Calculations on Zr(cyclo[CCHCHCHCH])(CH3)2Cp adsorbed on Al-terminated D023-ZrAl3(110) with rev-vdW-DF2 yield a d(C_ads–Al_surf), shortest of 2.06 Å, a longest Zr–C bond in the adsorbed species of 2.58 Å and a longest C-C bond length in the adsorbate of 1.46 Å.